Relaxed structures from a DFT study of Be on In's site at the P core of the perfect 60° dislocation in InP (F-43m)

They can include metastable forms and reference structures, such as a clean host or a free molecule. Learned potentials proposed many of the starting structures, and made any amorphous part.

The defect in the dipole's cell (BeIn287P288, net moment 1 μB), relaxed in r2SCAN:
576
Lattice="19.6787 -20.5315 -0.9592 23.5939 20.5315 0.4259 0 0 16.707" pbc="T T T"
P 23.93 -3.849 -0.06
In 19.046 -2.977 -0.065
In 26.342 -2.99 -0.054
P 16.703 -3.879 0.044
P 21.711 -7.256 0.126
P 29.091 -7.192 0.139
In 24.117 -6.411 0.092
P 31.576 -3.568 0.094
P 21.515 -17.532 0.209
In 23.972 -16.66 0.198
P 24.137 -14.092 0.222
In 26.584 -13.266 0.227
P 26.644 -10.677 0.192
In 21.777 -9.818 0.2
In 29.077 -9.806 0.218
In 16.902 -6.421 0.212
In 31.518 -6.225 0.194
P 11.427 -0.642 0.235
In 16.809 -16.681 0.27
P 16.95 -14.127 0.338
In 19.344 -13.241 0.262
P 19.378 -10.684 0.262
In 14.623 -9.858 0.396
P 14.553 -7.332 0.4
In 34.207 -2.891 0.41
P 12.241 -10.708 0.538
In 11.967 -3.121 0.511
P 42.141 -0.465 0.584
In 37.473 0.44 0.616
In 9.812 -6.494 0.694
P 35 -0.413 0.695
P 7.423 -7.315 0.777
P 38.001 2.961 0.77
In 33.449 4.067 0.942
In 35.856 7.309 0.89
In 5.433 -2.968 0.99
P 33.441 6.571 1.003
P 9.678 -4.021 1.06
P 5.996 -0.446 1.118
In 1.322 0.465 1.106
P 31.091 3.183 1.07
In 31.024 10.707 1.112
In 8.511 0.315 1.191
P 9.201 2.836 1.206
In 28.663 7.363 1.179
P 28.628 9.886 1.21
In 11.765 3.588 1.273
P 11.769 6.24 1.26
P 26.315 6.427 1.306
In 14.183 7.205 1.32
P 14.208 9.823 1.259
P 21.492 9.814 1.344
In 16.646 10.672 1.327
In 23.892 10.696 1.311
P 16.729 13.256 1.329
P 23.964 13.251 1.349
In 26.361 14.155 1.307
P 16.854 2.955 1.447
In 26.448 3.882 1.359
P 19.117 6.389 1.384
In 21.522 7.253 1.372
In 19.178 14.094 1.369
P 19.41 16.657 1.435
P 26.595 16.7 1.411
In 21.874 17.545 1.438
P 14.899 -0.55 1.502
P 24.107 2.96 1.47
In 19.263 3.824 1.475
In 17.255 0.403 1.637
P 22.158 -0.465 1.725
P 29.32 -0.42 1.716
In 24.523 0.427 1.713
P 20.276 -3.85 2.045
In 22.66 -2.992 2.004
In 31.422 0.859 2.025
P 27.678 -3.805 2.071
In 15.496 -3.005 2.114
In 30.12 -2.895 2.12
P 25.374 -7.248 2.193
In 20.487 -6.402 2.209
In 27.797 -6.383 2.21
In 20.355 -16.659 2.304
P 20.522 -14.1 2.346
In 22.939 -13.234 2.312
P 22.99 -10.667 2.291
P 30.278 -10.727 2.32
In 25.413 -9.824 2.273
P 18.108 -7.275 2.299
P 32.732 -7.162 2.306
P 17.936 -17.569 2.35
In 15.805 -13.237 2.438
In 18.187 -9.824 2.356
P 15.807 -10.699 2.477
In 13.358 -6.526 2.506
In 35.206 -6.388 2.454
P 13.239 -4.006 2.506
P 35.396 -3.809 2.506
In 11.043 -9.903 2.64
In 37.918 -2.991 2.569
P 11.003 -7.403 2.72
P 38.565 -0.482 2.698
In 41.02 0.432 2.679
In 34.048 0.683 2.826
In 6.335 -6.346 2.875
In 36.949 3.926 2.873
P 6.67 -3.83 2.983
Be 8.769 -3.274 2.96
P 34.557 3.164 3.009
P 37.01 6.452 2.965
In 32.258 7.376 3.107
P 9.349 -1.052 3.209
P 2.448 -0.428 3.191
In 4.916 0.464 3.217
P 5.475 2.995 3.247
In 29.915 4.049 3.171
P 32.216 9.884 3.181
In 7.987 3.783 3.268
P 8.104 6.37 3.281
P 29.867 6.555 3.252
In 10.564 7.184 3.329
In 13.005 10.744 3.332
In 27.467 10.758 3.31
P 13.126 2.879 3.41
P 15.451 6.375 3.427
In 25.121 7.294 3.397
P 17.865 9.812 3.421
P 25.087 9.845 3.39
In 20.287 10.669 3.433
P 27.532 13.298 3.373
In 22.79 14.114 3.443
In 13.607 0.354 3.485
P 27.645 3.009 3.452
In 15.567 3.794 3.507
In 22.898 3.846 3.546
P 22.742 6.401 3.462
In 17.878 7.237 3.463
P 20.37 13.234 3.454
P 23.023 16.671 3.519
In 25.451 17.583 3.493
P 20.517 2.968 3.581
P 18.537 -0.459 3.764
P 25.757 -0.473 3.836
In 20.913 0.425 3.778
In 28.074 0.498 3.766
P 11.376 -0.885 3.924
P 23.93 -3.85 4.119
In 19.049 -2.976 4.116
In 26.342 -2.992 4.123
P 16.706 -3.881 4.218
P 21.711 -7.257 4.304
P 29.091 -7.192 4.316
In 24.117 -6.412 4.27
P 31.577 -3.568 4.271
P 21.515 -17.532 4.387
In 16.808 -16.68 4.448
In 23.972 -16.658 4.377
P 24.136 -14.091 4.4
In 26.584 -13.266 4.405
In 19.344 -13.241 4.441
P 19.377 -10.684 4.441
P 26.644 -10.677 4.369
In 21.777 -9.818 4.379
In 29.077 -9.806 4.395
In 16.904 -6.423 4.387
In 31.519 -6.225 4.371
P 16.949 -14.126 4.517
In 14.622 -9.856 4.579
P 14.553 -7.328 4.592
In 11.965 -3.279 4.593
In 34.208 -2.891 4.587
P 12.239 -10.706 4.714
P 9.62 -4.086 4.748
In 9.797 -6.571 4.808
P 42.142 -0.464 4.762
In 37.473 0.44 4.795
P 7.399 -7.339 4.94
P 35 -0.413 4.873
P 38 2.961 4.949
In 5.456 -2.971 5.024
In 33.448 4.068 5.12
In 35.855 7.31 5.07
P 31.09 3.184 5.247
P 33.44 6.572 5.181
P 6.074 -0.454 5.291
In 8.611 0.318 5.276
In 1.323 0.466 5.281
P 9.227 2.849 5.342
In 31.011 10.686 5.282
P 11.772 6.266 5.438
In 28.658 7.353 5.353
P 14.21 9.828 5.436
P 28.616 9.874 5.385
In 11.785 3.633 5.482
In 26.446 3.878 5.535
P 26.31 6.421 5.482
In 14.191 7.214 5.503
In 21.523 7.253 5.547
P 21.493 9.815 5.519
In 16.649 10.675 5.504
In 23.893 10.697 5.482
P 16.731 13.259 5.505
P 23.968 13.254 5.52
In 19.18 14.095 5.545
In 26.366 14.159 5.464
P 26.61 16.705 5.547
P 16.855 2.955 5.626
P 24.105 2.957 5.647
P 19.117 6.389 5.561
P 19.411 16.658 5.613
In 21.874 17.546 5.615
P 14.882 -0.546 5.658
In 19.266 3.824 5.652
In 17.247 0.402 5.799
P 22.157 -0.466 5.901
P 29.319 -0.421 5.893
In 24.522 0.425 5.889
P 20.275 -3.851 6.225
P 27.678 -3.805 6.248
In 22.659 -2.993 6.182
In 31.421 0.859 6.201
In 15.452 -3.022 6.262
In 30.12 -2.895 6.297
P 25.375 -7.249 6.371
In 20.486 -6.403 6.386
In 27.797 -6.384 6.388
P 17.935 -17.569 6.528
In 20.355 -16.659 6.482
P 20.522 -14.1 6.524
In 22.939 -13.233 6.49
P 22.99 -10.667 6.469
P 30.278 -10.723 6.497
In 18.186 -9.823 6.534
In 25.414 -9.825 6.451
P 18.107 -7.275 6.477
P 32.733 -7.161 6.483
In 15.804 -13.236 6.617
In 35.207 -6.387 6.632
P 15.806 -10.698 6.658
In 13.352 -6.499 6.692
P 13.174 -3.976 6.687
P 35.397 -3.808 6.683
In 37.918 -2.99 6.746
In 11.037 -9.885 6.81
P 10.991 -7.375 6.876
P 38.566 -0.481 6.877
In 41.021 0.433 6.856
In 6.288 -6.44 7.045
In 8.797 -3.223 6.999
In 34.047 0.683 7.003
In 36.948 3.927 7.051
P 37.009 6.453 7.144
P 6.379 -3.906 7.16
P 34.556 3.164 7.187
In 29.915 4.05 7.348
In 32.258 7.379 7.285
P 9.54 -0.765 7.417
P 2.473 -0.429 7.354
In 4.949 0.454 7.381
P 5.484 2.989 7.418
In 7.998 3.764 7.433
P 29.868 6.557 7.427
P 32.214 9.889 7.355
P 8.11 6.358 7.45
In 10.564 7.189 7.516
In 13.006 10.746 7.51
In 27.447 10.729 7.486
P 27.483 13.264 7.549
P 13.141 2.849 7.579
P 27.645 3.01 7.629
P 15.455 6.376 7.606
P 22.735 6.394 7.639
In 17.88 7.239 7.64
In 25.114 7.281 7.574
P 17.867 9.814 7.597
P 25.069 9.83 7.567
In 20.29 10.67 7.608
P 20.374 13.236 7.628
In 22.795 14.116 7.615
In 25.479 17.583 7.645
In 13.582 0.274 7.666
In 15.558 3.791 7.685
In 22.894 3.839 7.723
P 23.043 16.672 7.686
P 20.514 2.964 7.759
P 18.524 -0.458 7.934
In 20.903 0.42 7.949
In 28.074 0.498 7.943
P 25.757 -0.474 8.012
P 23.928 -3.851 8.296
In 19.025 -2.979 8.283
In 26.34 -2.992 8.301
In 24.117 -6.413 8.448
P 16.676 -3.876 8.381
P 31.577 -3.568 8.448
P 26.646 -10.683 8.544
P 21.71 -7.256 8.482
P 29.092 -7.191 8.494
In 31.519 -6.225 8.548
P 21.521 -17.536 8.56
In 16.807 -16.679 8.626
In 23.98 -16.664 8.55
P 24.14 -14.095 8.574
In 26.589 -13.274 8.577
In 19.343 -13.24 8.619
P 19.376 -10.683 8.619
In 21.776 -9.818 8.556
In 29.078 -9.805 8.573
In 16.897 -6.416 8.561
P 11.427 -0.649 8.564
P 16.948 -14.125 8.696
In 14.616 -9.849 8.756
P 14.544 -7.319 8.77
In 12.042 -3.102 8.819
In 34.209 -2.891 8.765
P 12.231 -10.694 8.886
P 42.154 -0.466 8.932
In 9.823 -6.611 9.004
In 37.472 0.442 8.972
P 7.409 -7.33 9.121
P 9.774 -4.122 9.126
P 34.999 -0.412 9.051
P 37.999 2.964 9.128
In 35.852 7.32 9.245
In 5.373 -2.941 9.269
In 33.448 4.07 9.297
In 1.338 0.459 9.447
P 31.091 3.185 9.424
P 33.439 6.574 9.358
P 6.057 -0.454 9.482
In 8.59 0.369 9.48
P 9.221 2.887 9.536
In 28.66 7.354 9.53
In 31.015 10.688 9.461
In 11.793 3.612 9.643
P 11.775 6.257 9.613
P 14.212 9.829 9.613
P 28.618 9.876 9.562
In 26.351 14.151 9.65
In 26.446 3.877 9.712
P 19.117 6.391 9.738
P 26.311 6.421 9.659
In 14.189 7.214 9.678
In 21.522 7.252 9.725
P 21.489 9.813 9.697
In 16.65 10.675 9.68
In 23.888 10.694 9.662
P 23.955 13.249 9.7
P 16.733 13.259 9.682
In 19.182 14.095 9.72
P 26.557 16.7 9.743
P 14.926 -0.549 9.846
P 16.857 2.959 9.803
P 24.105 2.957 9.824
In 19.265 3.827 9.829
P 19.419 16.658 9.785
In 21.886 17.544 9.782
In 17.267 0.41 9.991
P 22.152 -0.466 10.074
P 29.319 -0.42 10.07
In 24.518 0.424 10.064
P 20.261 -3.849 10.394
P 27.678 -3.806 10.425
In 22.648 -2.993 10.355
In 31.421 0.861 10.379
P 25.376 -7.252 10.547
In 15.484 -3.013 10.469
In 30.12 -2.895 10.474
P 22.992 -10.669 10.644
In 25.416 -9.829 10.627
In 20.48 -6.401 10.561
In 27.796 -6.384 10.565
P 17.939 -17.573 10.701
In 20.359 -16.663 10.654
P 20.525 -14.103 10.698
In 22.942 -13.235 10.663
P 30.28 -10.725 10.674
In 18.182 -9.819 10.709
P 18.1 -7.271 10.652
P 32.734 -7.16 10.66
In 15.801 -13.231 10.794
P 15.801 -10.693 10.834
In 35.209 -6.387 10.808
In 13.353 -6.48 10.872
P 13.203 -3.958 10.89
P 35.402 -3.809 10.859
In 37.926 -2.992 10.92
In 11.045 -9.897 11.002
P 38.569 -0.483 11.049
In 41.024 0.429 11.025
P 11.005 -7.389 11.081
In 6.288 -6.445 11.23
In 34.048 0.685 11.181
In 36.946 3.935 11.228
P 6.373 -3.91 11.349
In 8.774 -3.182 11.282
P 37.004 6.464 11.322
P 34.556 3.167 11.364
P 2.458 -0.43 11.538
In 29.916 4.05 11.525
In 32.258 7.38 11.462
P 32.216 9.89 11.534
P 9.524 -0.735 11.622
In 4.931 0.455 11.566
P 5.482 2.989 11.598
In 7.992 3.782 11.625
P 8.108 6.37 11.633
P 29.868 6.557 11.605
In 10.569 7.185 11.69
P 25.069 9.83 11.744
In 13.006 10.746 11.687
In 27.447 10.727 11.664
P 27.483 13.263 11.728
In 13.553 0.262 11.807
P 13.138 2.844 11.751
P 27.645 3.01 11.806
P 15.453 6.372 11.782
P 22.736 6.395 11.816
In 17.876 7.236 11.817
In 25.115 7.281 11.751
P 17.864 9.812 11.774
In 20.286 10.668 11.787
P 20.368 13.233 11.807
In 22.787 14.113 11.797
In 25.445 17.586 11.845
P 20.515 2.966 11.936
In 15.553 3.786 11.86
In 22.895 3.84 11.901
P 23.021 16.669 11.871
P 18.539 -0.457 12.121
In 20.913 0.423 12.132
In 28.073 0.498 12.119
P 25.754 -0.473 12.188
P 23.926 -3.851 12.467
In 19.036 -2.978 12.469
In 26.338 -2.992 12.475
In 24.115 -6.413 12.621
P 16.69 -3.878 12.583
P 31.578 -3.568 12.624
P 21.518 -17.536 12.737
In 23.976 -16.66 12.727
P 26.646 -10.682 12.724
In 21.776 -9.818 12.73
In 29.078 -9.807 12.75
P 21.708 -7.256 12.654
P 29.092 -7.192 12.67
In 16.898 -6.417 12.743
In 31.519 -6.225 12.725
In 16.81 -16.682 12.798
P 24.139 -14.092 12.752
In 26.589 -13.273 12.762
In 19.345 -13.241 12.791
P 19.377 -10.683 12.791
P 11.413 -0.635 12.766
P 16.95 -14.128 12.866
In 14.615 -9.842 12.934
P 14.543 -7.312 12.949
In 34.21 -2.891 12.939
In 12.04 -3.092 13.012
P 12.231 -10.688 13.084
P 42.14 -0.466 13.111
In 37.476 0.44 13.144
In 9.825 -6.597 13.196
P 35.003 -0.413 13.225
P 7.412 -7.328 13.302
P 38.001 2.962 13.298
P 9.775 -4.11 13.381
In 35.852 7.325 13.429
In 5.372 -2.939 13.465
In 33.449 4.072 13.475
P 33.44 6.577 13.536
In 1.318 0.462 13.626
P 31.091 3.188 13.602
In 31.018 10.691 13.64
P 6.043 -0.45 13.665
In 8.575 0.37 13.696
P 9.215 2.887 13.723
In 28.661 7.356 13.708
P 28.62 9.878 13.74
In 11.789 3.605 13.814
P 11.774 6.253 13.79
P 26.313 6.422 13.836
P 14.21 9.827 13.79
In 23.888 10.693 13.84
In 26.353 14.151 13.831
In 26.447 3.879 13.889
P 19.116 6.389 13.915
In 14.187 7.211 13.853
In 21.521 7.252 13.902
P 21.489 9.813 13.874
In 16.648 10.674 13.857
P 23.956 13.249 13.878
P 16.731 13.258 13.86
In 19.18 14.094 13.9
P 26.556 16.699 13.925
P 14.917 -0.555 14.013
P 16.854 2.955 13.979
P 24.106 2.958 14.001
In 19.261 3.824 14.005
P 19.415 16.657 13.968
In 21.88 17.542 13.973
P 29.32 -0.419 14.246
In 17.258 0.404 14.166
In 24.522 0.426 14.244
P 22.157 -0.465 14.257
In 22.659 -2.992 14.533
P 20.275 -3.85 14.573
P 27.677 -3.804 14.6
In 30.119 -2.894 14.649
In 31.422 0.862 14.551
P 25.374 -7.248 14.722
In 20.485 -6.402 14.738
In 27.796 -6.383 14.74
In 15.466 -3.011 14.657
In 20.357 -16.661 14.831
In 22.94 -13.234 14.841
P 22.99 -10.667 14.82
In 25.414 -9.824 14.803
P 18.106 -7.274 14.829
P 32.732 -7.163 14.837
P 17.937 -17.57 14.879
P 20.523 -14.101 14.874
P 30.278 -10.73 14.851
In 18.187 -9.822 14.885
In 15.806 -13.238 14.966
P 15.808 -10.701 15.002
In 13.345 -6.471 15.049
In 35.206 -6.389 14.985
P 35.397 -3.809 15.036
P 13.182 -3.952 15.095
In 37.918 -2.991 15.098
In 11.037 -9.866 15.193
P 38.566 -0.482 15.227
In 41.021 0.431 15.208
P 10.99 -7.355 15.291
In 6.292 -6.44 15.415
In 34.048 0.682 15.354
In 36.95 3.925 15.401
P 6.374 -3.909 15.537
P 34.557 3.164 15.539
P 37.011 6.451 15.494
In 8.784 -3.203 15.57
In 32.26 7.385 15.641
P 2.436 -0.427 15.714
In 4.896 0.462 15.735
In 29.916 4.054 15.703
P 32.218 9.895 15.715
P 9.531 -0.739 15.83
P 5.474 2.99 15.774
In 7.989 3.766 15.816
P 8.107 6.359 15.817
P 29.87 6.562 15.784
In 27.449 10.73 15.842
P 13.135 2.84 15.928
In 10.566 7.179 15.865
In 25.115 7.282 15.928
P 25.071 9.83 15.921
In 13.004 10.743 15.863
P 27.485 13.264 15.907
In 13.559 0.262 15.979
P 27.646 3.013 15.984
In 15.55 3.786 16.034
P 15.452 6.371 15.958
P 22.736 6.395 15.993
In 17.876 7.236 15.994
P 17.865 9.812 15.951
In 20.288 10.668 15.964
P 20.372 13.234 15.985
In 22.792 14.114 15.977
In 25.468 17.581 16.041
P 20.514 2.966 16.112
In 22.895 3.841 16.077
P 23.035 16.67 16.055
P 18.533 -0.458 16.299
In 20.909 0.423 16.311
In 28.076 0.501 16.297
P 25.758 -0.472 16.366
